Computed values

At the HSE06 level, Zr5Ti7O24 (Pc) shows a net magnetization of 0.00 μB per atom.